DFT results

Within r2SCAN meta-GGA, CsY4Th3As6Te2 in R-3m is found to have a K<sub>0</sub> of 67 GPa.

Zr<sub>26</sub>N<sub>27</sub> in Fm-3m, #225 was studied in DFT-LDA, where its K<sub>0</sub> equals 275 GPa.

ordered Ba<sub>0.5</sub>Sr<sub>0.5</sub>Ge in Pmmn, #59 was studied in r2SCAN meta-GGA, where its K<sub>0</sub> equals 35 GPa.

ordered Hg<sub>0.6</sub>Zn<sub>0.4</sub>BeTe<sub>2</sub> in I-42d, #122 was studied in r2SCAN meta-GGA, where its K<sub>0</sub> equals 51 GPa.

Within r2SCAN meta-GGA, Lu<sub>5</sub>Ge<sub>3</sub> in I4/mcm, #140 is found to have a K<sub>0</sub> of 74 GPa.

Cs3K3Mg5F16 in I4mm was studied in r²SCAN+rVV10, where its K<sub>0</sub> equals 64 GPa.

Within r2SCAN meta-GGA, KHf<sub>6</sub>N<sub>8</sub> in P2/m, #10 is found to have a K<sub>0</sub> of 112 GPa.

ZnSiN<sub>2</sub> in I-42d, #122 was studied in r²SCAN+rVV10, where its K<sub>0</sub> equals 221 GPa.

Within r2SCAN meta-GGA, Ra4Nb6O13 in I4/mmm is found to have a K<sub>0</sub> of 146 GPa.

Within r²SCAN+rVV10, CuHg2Be2InTe6 in C2 is found to have a K<sub>0</sub> of 51 GPa.

Within r²SCAN+rVV10, Ag<sub>2</sub>MgSnTe<sub>4</sub> in I-42m, #121 is found to have a K<sub>0</sub> of 43 GPa.

Within r2SCAN meta-GGA, MgNiGa in P4/nmm, #129 is found to have a K<sub>0</sub> of 78 GPa.